CrFe6Ge [P4/mmm] was studied in r²SCAN, where its n(Cr 3d) per atom summed over filled states equals 5.0, its occupied Cr 3d band centre relative to EF equals -3.19 eV, its n(Fe 3d) per atom summed over filled states equals 6.8, its occupied Fe 3d band centre relative to EF equals -2.79 eV, its n(Ge 4s) per atom summed over filled states equals 1.5 and its occupied Ge 4s band centre relative to EF equals -10.17 eV.
tetragonal RaNa₂P₂ [I4/mmm] was studied in r2SCAN+rVV10, where its Bader partial charge averaged over Na sites equals 0.78 e, its Bader partial charge averaged over Ra sites equals 1.33 e and its Bader partial charge averaged over P sites equals -1.44 e.